First-principles data

Cu2O in Pn-3m, vacancy of Cu next to interstitial H, charge 0 by r2SCAN (remark: such values missed their lab check, which had only other elements) → ΔEB(Cu 2p) relative to the perfect crystal (initial state, mean of 3 atoms 2.6 Å from the defect centre) 0.03 eV, ΔEB(Cu 2p) relative to the perfect crystal (initial state, mean of 3 atoms 2.8 Å from the defect centre) -0.07 eV, ΔEB(Cu 2p) relative to the perfect crystal (initial state, mean of 6 atoms 3.1 Å from the defect centre) -0.02 eV, ΔEB(Cu 2p) relative to the perfect crystal (initial state, mean of 3 atoms 4.1 Å from the defect centre) 0.08 eV